DFT results

rhombohedral InS$_6$Sc$_3$ (R3, no. 146), As$_{S}$ (site 2 of 2), 1 of 24 replaced | r2SCAN | substitution energy E$_{sub}$ 2.67 eV
Ti2AgAl3 (P3m1), neutral Al-on-Ag antisite, 24-atom cell | HSE06 | density of states N(E) averaged over approximately E$_F$ ± 0.4 eV 0.457 states/eV per atom
tetragonal BaPdRhSb$_2$(100) surface (P4/nmm, no. 129), 7.0 Å thick | HISS (remark: doubtful: it includes the strain energy of another functional's geometry) | surface energy 0.81 J/m²
hexagonal AlCuZr (P$\bar{6}$m2, no. 187), Cu$_{Al}^{0}$, cell size N$_{atoms}$ = 36 | r2SCAN | density of states N(E) averaged over approximately E$_F$ ± 0.4 eV 0.632 states/eV per atom
FrNa2P (Pmmn), (100) surface, 9.9 Å film | SCAN+rVV10 (remark: doubtful: it includes the strain energy of another functional's geometry) | surface energy 0.44 J/m²
L12 Pt3Sn, Re substituting for Sn, 1 in 8 | r2SCAN (remark: doubtful) | total magnetic moment per cell 2.393 Bohr magnetons
tetragonal Ca$_2$Rh$_4$SbSn$_3$ (P$\bar{4}$m2, no. 115), V$_{Rh}^{0}$ (site 3 of 3), cell size N$_{atoms}$ = 30 | AM05 | density of states N(E) averaged over approximately E$_F$ ± 0.4 eV 0.526 states/eV per atom
orthorhombic Bi$_5$Hf$_4$Sb$_3$ (Fmm2, no. 42) | r2SCAN | ΔH$_{mix}$ relative to HfSb$_2$ (P4/nmm) and HfBi$_2$ (P4/nmm) 4.527 meV/atom
MnNiGe (Pnma) | HSE06 | magnetic moment 1.15 Bohr magnetons per atom
K2BaTa3O9 (P-3m1), Nb substituting for Ta (site 2 of 2), 1 in 6 | rMS-RPBEl (remark: doubtful: it includes the strain energy of another functional's geometry) | substitution energy E$_{sub}$ 0.21 eV
orthorhombic CuScSe$_4$Zr (Imma, no. 74), O$_{i}^{0}$, 28-atom supercell, referenced to the pure elements | LDA (remark: doubtful: it includes the strain energy of another functional's geometry) | E$_{form}$ -1.84 eV
ZnAl (P4/nmm), neutral Al-on-Zn antisite, 32-atom cell, Al-rich | PBEsol | E$_{form}$ 0.05 eV
rhombohedral CSbTi$_2$(11$\bar{2}$0) surface (R$\bar{3}$m, no. 166), 4.8 Å thick | HISS | calculated E$_g$ 0.00 eV
pyrochlore Lu$_2$O$_7$Sn$_2$, Ti$_{Lu}$, 1 of 8 replaced | HSE06 (remark: doubtful) | calculated widest gap in the density of states around E$_F$ 2.461 eV
orthorhombic Al$_8$CoRh$_7$ (Cmmm, no. 65), pair in the middle configuration | r2SCAN | density of states N(E) averaged over approximately E$_F$ ± 0.4 eV 0.322 states/eV per atom | E$_{int}$ of the pair (< 0 for attraction) -0.014 eV
monoclinic I$_4$LiSc (C2/m, no. 12), Se$_{I}$ (next to 1 Li and 2 Sc), 1 of 24 replaced | TM (remark: doubtful: it includes the strain energy of another functional's geometry) | substitution energy E$_{sub}$ 1.59 eV
γ′-Co$_3$Ta, Bi$_{Ta}$, 1 of 8 replaced | r2SCAN+rVV10 | density of states N(E) averaged over approximately E$_F$ ± 0.4 eV 0.842 states/eV per atom
Co2AlSi2 (P-3m1), In substituting for Co, 1 in 12 | r2SCAN | density of states N(E) averaged over approximately E$_F$ ± 0.4 eV 0.229 states/eV per atom
rhombohedral BaNiPdZn (R3m, no. 160) | PBEsol | elastic stiffness coefficient c$_{13}$ 22.70 GPa | elastic stiffness coefficient c$_{33}$ 93.25 GPa | elastic stiffness coefficient c$_{44}$ 11.54 GPa | ν$_{VRH}$ 0.311 | polycrystalline longitudinal elastic wave velocity v$_l$ 3.614 km s⁻¹ | isotropic aggregate V$_S$ 1.893 km s⁻¹
tetragonal As$_3$GeIr$_4$La$_2$ (P$\bar{4}$m2, no. 115) | HSE06 | density of states N(E) averaged over approximately E$_F$ ± 0.4 eV 0.365 states/eV per atom
orthorhombic BGaIn$_2$P$_4$ (Pmm2, no. 25) | PBEsol | mean atomic volume 20.0 A^3/atom
Fe2CoSn3 (Cmmm), Ga substituting for Co, 1 in 6 | PBEsol | density of states N(E) averaged over approximately E$_F$ ± 0.4 eV 0.859 states/eV per atom | spin polarization P close to the Fermi level -36.71 % | total magnetic moment per cell 15.43 Bohr magnetons | largest atomic spin magnetic moment 1.733 Bohr magnetons
WTi2IrO8 (Cmm2), neutral Ti vacancy (site 2 of 2), 24-atom cell | r2SCAN | density of states N(E) averaged over approximately E$_F$ ± 0.4 eV 0.347 states/eV per atom
triclinic HgS$_2$Tl$_4$(100) surface (P$\bar{1}$, no. 2), 7.8 Å thick | r2SCAN | electron affinity 3.31 eV